Calculated properties

a freestanding (101)-oriented ZrO₂ thin film 8 cation layers thick, cut from the ferroelectric orthorhombic Pca2_1 phase (polarization along c, 1 NH₂⁻ adsorbed on the positive surface and 1 H⁺ on the negative surface per 37 Å² cell) was studied in HSE06 on r2SCAN+rVV10 geometries (remark: not checked against measurements; sensitive to the arrangement of H; the k-mesh can miss a band edge), where its electron affinity (EA) based on the bulk conduction band edge, on the face with positive polarisation charge equals 1.55 eV and its Eea relative to the bulk conduction-band edge (negatively polarised face) equals 1.30 eV.
Within LAK on r2SCAN geometries, an O atom (bonded to 2 In and 1 Zn; to 2 In, 1 Ga and 1 Zn without the defect; 2.53 Å from the defect) at an O vacancy (charge 0; the missing O was bonded to 1 In, 1 Ga and 2 Zn; nearest metals Ga at 1.7 Å, Zn at 1.8 Å, Zn at 2.3 Å, In at 2.4 Å and Zn at 3.2 Å) in InGaZnO₄ with an amorphous structure (remark: such values missed their lab check; a learned potential made the glass) is found to have a nuclear quadrupole coupling constant C_Q of ¹⁷O of 3.30 MHz.
the surface reaction Al(N(CH₃)₂)(acac)(ads) → Al(N(CH₃)₂)(ads) + acac(ads) on RhAl(110) with Al/Rh termination (acac: acetylacetonate) was studied in r2SCAN+rVV10//rev-vdW-DF2 (remark: this method puts whole depositions too far uphill), where its reaction energy relative to isolated adsorbed species, without coadsorbate interactions equals 1.19 eV.
The reaction Ru(tmm)(CO)3 → Ru(tmm)(CO)2* + CO* (Ru(tmm)(CO)3 = tricarbonyl(trimethylenemethane)ruthenium) at a full inhibitor layer of (dimethylamino)trimethylsilane (bound by SiMe3(NMe2) → SiC5H14N* + ½ H2; 1.9 per nm²) on bare Ru(0001) (1.57 nm² cell, gas at 10 Pa) was studied in transition-state theory on r2SCAN+rVV10 (remark: not checked against measurements; from a constrained structure, not a true saddle; the inhibitors move aside, over an unknown barrier; the top may be a constrained point on the way into the layer; with estimated vibrations), where its kB T² d ln k/dT for the reaction from the adsorbed state at 250 °C equals 0.79 eV, its log10(ν / s⁻¹) of the reaction out of the adsorbed state at 250 °C equals 12.1, its common logarithm of the forward reaction rate coefficient (per second, from the adsorbed state) at 250 °C equals 4.5, its log10 of the rate constant of the reverse reaction in s⁻¹ at 250 °C equals -21.6 and its decadic logarithm of the reaction probability per incident molecule at 250 °C equals -12.9.
Within rev-vdW-DF2//r2SCAN+rVV10, the removal of one surface atom as H2O(g) on hydroxylated bixbyite In2O3(111), with 3.4 bridging OH per nm², after adsorbing 1.1 HF per nm² (1.78 nm² cell) (remark: not checked against measurements; a rebuilt layer, which a real surface needn't reach; an upper bound) is found to have an energy of removal at the most favourable site found, using surface ligands where any are needed of 1.24 eV.
the gas-phase dissociative ionization e⁻ + Mo(SiH3)F5 → MoF5⁺ + SiH3 + 2 e⁻ was studied in r2SCAN-D4//ωB97X-D3(BJ) (remark: not checked against measurements), where its thermochemical threshold Eth(0 K) equals 10.72 eV.
An O atom (in C3H7O; bonded to C, and to Si of the surface; accepting an H bond from O) of reacted iPrOH (split into C3H7O (on Si) and H (on O)) on dehydrated a-SiO₂ surface carrying free OH groups (1.4 per nm²) alongside strained, exposed Si atoms (adsorbate coverage of 0.69 per nm²) was studied in r2SCAN+rVV10 (remark: one small patch, and a learned potential made the glass; the surface is metastable, as it has a lower form; other products may be lower), where its length of the O–C bond equals 1.46 angstrom, its length of the O-Si bond to the substrate equals 1.62 angstrom, its H···A contact length of the accepted hydrogen bond (D = O) equals 1.82 angstrom and its height above the topmost non-hydrogen atom of the adsorbate-free surface equals -0.1 angstrom.
One HCl molecule in H₁₂Si₁₀₈ model of a-Si:H with 10% H was studied in transition-state theory on PBE0-D3(BJ) on r2SCAN+rVV10 geometries (remark: not checked against measurements; a learned potential made the glass; for the intact gas, which may also react with the glass; may be too low, as a cell with no path isn't counted; uncertain by an order of magnitude or more; a real film may be far more permeable), where its median log10 gas permeability over 2 cells (mol·m⁻¹·s⁻¹·Pa⁻¹, dilute limit, 25 °C) equals -52.3, its median log10 gas permeability over 2 cells (mol·m⁻¹·s⁻¹·Pa⁻¹, dilute limit, 200 °C) equals -38.7 and its median log10 gas permeability over 2 cells (mol·m⁻¹·s⁻¹·Pa⁻¹, dilute limit, 400 °C) equals -31.8.
the short-circuited Pt/PbTiO₃/Pt heterostructure (tetragonal P4mm film, all layers (001)-oriented) (16 cation planes thick, ending in TiO2 below and PbO above, fcc Pt strained to fit the film, abrupt single-domain model, polarized away from the top interface) was studied in RPBE on r2SCAN+rVV10 geometries (remark: not checked against measurements; a band edge is near the Fermi level in r2SCAN+rVV10, so carriers may spill into the film), where its normal component of the electric field within the film (negative if directed against the polarisation) equals -3.4 MV/cm.
SiHCl₃ on the bare iridium (111) surface (intact molecule, surface coverage 0.98 nm^-2) was studied in r2SCAN+rVV10 (remark: partly dissociated, with a bond stretched by over 18%; at best metastable, as a reacted form is lower in r2SCAN+rVV10), where its closest bonding distance of adsorbate Cl to surface Ir equals 2.42 angstrom, its closest bonding distance of adsorbate Si to surface Ir equals 2.30 angstrom, its largest change in Si-Cl bond length on adsorption equals 0.397 angstrom and its largest change in Si-H bond length on adsorption equals 0.009 angstrom.
SiHCl3 adsorbed on amorphous Al₂O₃ with 7.2 OH/nm² (lateral cell area: 1.11 nm²) was studied in transition-state theory on optB88-vdW//r2SCAN+rVV10 (remark: not checked against measurements; includes a surface proton's move; one patch of a glass that a learned potential made; the slab has a lower form), where its activation energy for molecular desorption from the Arrhenius equation at 250 °C equals 0.86 eV, its log10 of the rate constant for non-dissociative desorption in s⁻¹ at 150 °C equals 7.3, its log10 of the rate constant for non-dissociative desorption in s⁻¹ at 250 °C equals 9.2, its log10 of the rate constant for non-dissociative desorption in s⁻¹ at 350 °C equals 10.6 and its log10 of the rate constant for non-dissociative desorption in s⁻¹ at 450 °C equals 11.5.
Within HSE06, a vacancy–vacancy defect pair (V_O–V_O) in ferroelectric orthorhombic HfO₂ (charge-state-specific ground-state geometry) (remark: the pair may not be bound; not checked against measurements) is found to have a (+/2+) charge transition level above the VBM of 3.74 eV, a ∂(ε(+2/+1) − E_VBM)/∂P of -13 meV/GPa and a rate of change with pressure of EC − ET for the (+2/+1) level of 22 meV/GPa.